According to r²SCAN + spin-orbit coupling, antiperovskite Y3TlC (Pm-3m, cubic) (DFT-r2SCAN optimised crystal structure) (remark: its Fermi surface is small, so slight doping could change this greatly) has a ρ₀λ product (constant mean free path approximation) of 554 ×10⁻¹⁶ Ω m².
According to r²SCAN+rVV10, Hf(MeCp)2Me(OMe) adsorbed on TiN(111), with a full layer of O in the places of the next N (molecular adsorption, coverage 0.68 nm⁻²) (remark: not checked against measurements; an idealized termination; a bond of the surface opens) has an E_slab+ads − E_slab − E_ads,free of -1.74 eV.
According to r²SCAN-D4//ωB97X-D3(BJ), gas-phase NO⁺ formation via e⁻ + Co(CO)2(NO)(NH3) → Co(CO)2(NH3) + NO⁺ + 2e⁻ (remark: not checked against measurements) has an Eth (thermochemical, 0 K) of 12.15 eV.
At the PBE0-D3(BJ)//ωB97X-D3(BJ) level, the dissociative attachment process e + FeI2(CO)4 → I + FeI(CO)4⁻ in the gas phase (remark: not checked against measurements; the double hybrid and the other functionals disagree) shows an Eth (thermochemical, 0 K) of -1.00 eV.
According to HSE06 on r²SCAN geometries, a Zn atom (neighbours O at 1.90, 1.92, 1.99 and 2.08 Å; nearest metal Ga at 2.72 Å; 4.28 Å from the defect) at an O vacancy (charge +1; the missing O was bonded to 2 Ga and 2 Zn; nearest metals Ga at 1.8 Å, Zn at 1.9 Å, Ga at 2.4 Å, Zn at 2.4 Å and Ga at 3.5 Å) in amorphous oxide with a metal composition of In:Ga:Zn = 1:3:6 (remark: not checked against measurements; a learned potential made the glass; the isotropic part lacks core polarization; this form is never the stable one in HSE06) has an isotropic value of the ⁶⁷Zn hyperfine A tensor of 6.3 MHz, a ⁶⁷Zn hyperfine principal value (smallest in magnitude) of 5.8 MHz, a ⁶⁷Zn hyperfine principal value (intermediate in magnitude) of 6.0 MHz and a principal value of A(⁶⁷Zn) with the largest magnitude of 7.3 MHz.
At the r²SCAN+rVV10 level, oxygen-deficient Y-doped rutile TiO2 (2 Ti-site Y and 1 O vacancy in 8 f.u.) (energetically preferred among sampled configurations, (110) thin film coherent with RuO2, Cm structure) (remark: not checked against measurements; the rutile cell is partly reconstructed; for one orientation of the dopants) shows a strain energy relative to the unstrained cell of 81.7 meV per formula unit, an average in-plane stress (tensile positive) of -3.8 GPa, an εin-plane imposed through the basal lattice constant (tensile strain positive) of -5.73 % and an in-plane strain εc imposed through lattice constant c (tensile > 0) of -0.98 %.
At the RPBE-D3//r²SCAN+rVV10 level, OH adsorbed on hydroxylated monoclinic HfO2(-111), with 2.3 terminal OH and 2.3 bridging OH per nm² (molecular adsorption, coverage 0.76 nm⁻²) (remark: not checked against measurements) shows an E_slab+ads − E_slab − E_ads,free of -1.40 eV.
According to r2SCAN meta-GGA, a Si dangling bond (backed by two Si and one O) near the interface of HfO2/SiO2 on Si(001) (0.6 Å into the Si from interface 1, the upper (001) face of Si against SiO2, total charge 0, reaction: Si• + H2 → Si-H + H) (remark: one path at one site in one model; the released atom ends up bonded, not free; the same calculation in HSE06 missed its lab check) has a forward activation energy of 1.18 eV, a reverse barrier of 0.70 eV and a reaction energy (negative = exothermic) of 0.48 eV.
According to r²SCAN+rVV10, wurtzite GaN with B on 6.25% of the cation sites (stress-free, one quasi-random Ga45B3N48 cell) has a mean Ga charge state from Bader partitioning, positive for electron loss of 1.66 e, a mean B charge state from Bader partitioning, positive for electron loss of 2.21 e and a mean N charge state from Bader partitioning, positive for electron loss of -1.70 e.
At the r²SCAN on r²SCAN+rVV10 geometries level, the Hf-for-Nb substitution at a (11-20)-plane 180° domain wall in the R3c phase of LiNbO3 (for the Y wall, with a charge--1 defect at (0.5, 0.5, 0.5) in rhombohedral coordinates of the non-polar parent and a wall defect density of 1 per 82 Å²) (remark: not checked against measurements; uncorrected for its images' field, which can attract the wall) shows a binding energy between defect and domain wall, Eb > 0 for attraction of 0.121 eV and an absolute energy difference between the two domains of 0.001 eV.
According to r²SCAN+rVV10, BMe3 adsorbed on Si(100)-(2×1), with one H on each dimer atom (molecular adsorption, coverage 0.85 nm⁻²) (remark: not checked against measurements) has an E_slab+ads − E_slab − E_ads,free of -0.28 eV.
According to harmonic transition-state theory on optB88-vdW//rev-vdW-DF2, the reaction SiCl2I* → SiCl2* + I* on Si-terminated ZrSi2(021) (axes c < a < b) (remark: the same calculation in rev-vdW-DF2 missed its lab check on barriers) has a log₁₀ of the forward rate constant kf (s⁻¹) at 200 °C of 11.4, a log₁₀ of the forward rate constant kf (s⁻¹) at 300 °C of 11.6, a log₁₀ of the forward rate constant kf (s⁻¹) at 400 °C of 11.7 and a 300 °C reverse rate constant per site at unit coverages, log10(k/s⁻¹) of 4.3.
At the r2SCAN meta-GGA level, an In atom (bonded to 5 O; to 6 O without the defect; 2.45 Å from the defect) at an O vacancy (charge 0; the missing O was bonded to 2 In and 1 Ga; nearest metals Ga at 1.5 Å, In at 1.8 Å, In at 2.5 Å, Ga at 3.4 Å and Zn at 3.5 Å) in amorphous oxide with a metal composition of In:Ga:Zn = 3:1:2 (remark: not checked against measurements; a learned potential made the glass; with the core hole its sign may differ) shows an initial-state chemical shift of the In 1s binding energy from its mean in the defect-free film of -0.29 eV and an In 1s BE shift (initial state only, same atom, defective minus pristine) of 0.13 eV.
At the rev-vdW-DF2//r²SCAN+rVV10 level, the reaction N-H* + MoO2Cl2 → N-MoO2Cl* + HCl at a full inhibitor layer of butylamine (bound by BuNH2 → C4H11N*; 1.7 per nm²) on non-crystalline Si3N4 with 4.3 surface NH2 and 4.3 surface NH per square nanometer (1.16 nm² of surface per supercell) (remark: not checked against measurements; its edge-sharing tetrahedra may be unusually reactive; one patch of a glass that a learned potential made; the separated products may be too high; the slab has a lower form) shows a ΔEr for non-interacting reactants going to non-interacting products of -0.14 eV.
According to r2SCAN meta-GGA, an In atom (neighbours O at 2.09, 2.13, 2.15, 2.24 and 2.25 Å; nearest metal Zn at 3.22 Å; 2.18 Å from the defect) at an O vacancy (charge +1; the missing O was bonded to 2 In and 2 Zn; nearest metals Zn at 1.7 Å, In at 2.1 Å, In at 2.2 Å, Zn at 2.9 Å and Zn at 3.4 Å) in amorphous oxide with a metal composition of In:Ga:Zn = 5:1:3 (remark: not checked against measurements; a learned potential made the glass; the structure isn't a minimum in HSE06; it may ionize in a larger cell; this method's Ga and In couplings were 30 to 70% too small in two measured radicals; the isotropic part lacks core polarization; this form is never the stable one in HSE06) has an isotropic part of the ¹¹⁵In hyperfine tensor of 216 MHz, a weakest principal hyperfine coupling to the indium-115 nucleus of 198 MHz, a principal ¹¹⁵In hyperfine coupling constant of intermediate magnitude of 200 MHz and a ¹¹⁵In hyperfine coupling tensor principal component (largest in magnitude) of 250 MHz.
According to PBE0-D3(BJ) on r²SCAN+rVV10 geometries, one He atom in amorphous-phase GeS2 (lowest-energy site in one cell, centered 3.74 Å from the nearest atom of the pristine glass, shortest contact He–S 3.74 Å) (remark: not checked against measurements; a learned potential made the glass) has a solution energy E_sol (gas-phase reference, negative = bound) of -0.04 eV.